ordered Mg0.5Cd0.5Se(113) slab (space group P-4m2) by r2SCAN -> E_surf 0.6 J/m2
Be2 Ga1 Hf2(100) slab (space group P4/mbm) by r2SCAN -> E_surf 2.3 J/m2
As2 S1 Sc6(310) slab (space group C2/m) by r2SCAN -> E_surf 1.0 J/m2
Cd2 K1 Sb2(201) slab (space group P4/nmm) by r2SCAN+rVV10 -> E_surf 0.5 J/m2
C2 Cs2 Pd1(10-10) slab (space group P-3m1) by r2SCAN -> E_surf 0.2 J/m2
Al32 N1 P15 Sb16(121) slab (space group I-4) by r2SCAN -> E_surf 0.9 J/m2
Ru4 Si1 Ti3(11-26) slab (space group R-3m) by r2SCAN -> E_surf 3.1 J/m2
Al1 Fe2 Mo1(110) slab (space group Fm-3m) by r2SCAN -> E_surf 2.3 J/m2